Computed values

r2SCAN+rVV10 gives TiMnSb (Pnma) (remark: doubtful) an E$_{form}$ of -0.43 eV atom⁻¹.
PET-OMat-S (machine-learned potential) gives Pt10In5Ga (P2/m) an E$_{form}$ of -0.44 eV atom⁻¹.
HSE06 predicts that U$_{2}$SbN$_{2}$ (P$\bar{3}$m1) (remark: doubtful: it includes the strain energy of another functional's geometry) has an E$_{form}$ of -1.42 eV atom⁻¹.
LDA gives Ba$_{5}$Ga$_{2}$Bi$_{5}$ (C2/m) (remark: doubtful: it includes the strain energy of another functional's geometry) an E$_{form}$ of -0.81 eV atom⁻¹.
vdW-DF2 gives Mg$_{3}$Zn$_{4}$CdS$_{2}$Se$_{2}$Te$_{4}$ (P1) (remark: doubtful: it includes the strain energy of another functional's geometry) an E$_{form}$ of -0.85 eV atom⁻¹.
HSE06 gives YAu$_{5}$ (F$\bar{4}$3m) (remark: doubtful: it includes the strain energy of another functional's geometry) an E$_{form}$ of -0.46 eV atom⁻¹.
PBEsol predicts that IrCoGa$_{2}$ (P4/mmm) has an E$_{form}$ of -0.36 eV atom⁻¹.
r2SCAN predicts that cubic hafnium vanadate (Pa$\bar{3}$) has an E$_{form}$ of -2.92 eV atom⁻¹.
WC gives BeCd$_{3}$Te$_{4}$ (I$\bar{4}$2m) (remark: doubtful: it includes the strain energy of another functional's geometry) an E$_{form}$ of -0.35 eV atom⁻¹.
r2SCAN predicts that Ta3Si5Ge (C2) has an E$_{form}$ of -0.40 eV atom⁻¹.
PBEsol gives NaAg$_{3}$Al$_{2}$B$_{2}$S$_{8}$ (C2) an E$_{form}$ of -0.61 eV atom⁻¹.
HSE06 gives Ba$_{3}$SrHf$_{2}$Se$_{8}$ (Pm) an E$_{form}$ of -1.92 eV atom⁻¹.
MS-PBEl predicts that LaPt$_{2}$Zn$_{2}$ (I4/mmm) (remark: doubtful: it includes the strain energy of another functional's geometry) has an E$_{form}$ of -0.81 eV atom⁻¹.
SG4 gives Zr5Rh4Cu (P4/mmm) (remark: doubtful: it includes the strain energy of another functional's geometry) an E$_{form}$ of -0.62 eV atom⁻¹.
MACE-MPA-0 (machine-learned potential) gives Li3TaO4 (I-43m) an E$_{form}$ of -2.62 eV atom⁻¹.
HSE06 predicts that Cr$_{2}$Rh$_{2}$C (R$\bar{3}$m) (remark: doubtful: it includes the strain energy of another functional's geometry) has an E$_{form}$ of 0.31 eV atom⁻¹.
LDA gives KSnFBr2 (P21/m) (remark: doubtful: it includes the strain energy of another functional's geometry) an E$_{form}$ of -1.87 eV atom⁻¹.
TPSS gives RbSrCl3 (P4/mbm) an E$_{form}$ of -2.34 eV atom⁻¹.
rMS-RPBEl predicts that Ag$_{3}$Hg$_{2}$In$_{3}$Te$_{6}$Se$_{2}$ (P1) (remark: doubtful: it includes the strain energy of another functional's geometry) has an E$_{form}$ of -0.27 eV atom⁻¹.
PBEsol gives Cr$_{2}$Fe (Fmmm) an E$_{form}$ of 0.04 eV atom⁻¹.
PBEsol predicts that LaGaTeS (Pm) has an E$_{form}$ of -1.24 eV atom⁻¹.
r2SCAN gives Ti$_{5}$Cr$_{3}$N$_{8}$ (P4mm) an E$_{form}$ of -1.51 eV atom⁻¹.
r2SCAN+D3(BJ) gives Ga4SbP3 (P63mc) (remark: doubtful: it includes the strain energy of another functional's geometry) an E$_{form}$ of -0.39 eV atom⁻¹.
PET-MAD-S 1.6 (machine-learned potential) gives AgAu8Cu6 (R-3) an E$_{form}$ of 0.06 eV atom⁻¹.